Simulation summary

the reaction RuH2* → RuH* + H* on Ru(0001) was studied in rev-vdW-DF2, where its Ru-H distance in the transition state (breaking bond) equals 2.36 Å, its magnitude of the transition state's imaginary frequency (rigid slab) equals 385 cm-1, its net Bader charge on the adsorbate in the transition state equals -0.34 e and its zero-point correction to the forward barrier equals -0.03 eV.